Calculated properties

- InPaF₆ (R3̄, #148): HSE06, on r2SCAN's cells dE_g/dP (HSE06) -343 meV per GPa, dE_g/d(ln V) (HSE06) 5.78 eV
- Rb₅S₂Cl (P2₁/c, #14): HSE06, on r2SCAN+rVV10's cells dE_g/dP (HSE06) 124 meV per GPa, dE_g/d(ln V) (HSE06) -1.53 eV
- RbNaTe (P4/nmm, #129): HSE06, on r2SCAN+rVV10's cells dE_g/dP (HSE06) 171 meV per GPa, dE_g/d(ln V) (HSE06) -3.17 eV
- Ba₄SbI₅ (Immm, #71): HSE06, on r2SCAN+rVV10's cells dE_g/dP (HSE06) -100 meV per GPa, dE_g/d(ln V) (HSE06) 1.93 eV
- TlVF₆ (R3̄m, #166): HSE06, on r2SCAN's cells dE_g/dP (HSE06) -337 meV per GPa, dE_g/d(ln V) (HSE06) 7.27 eV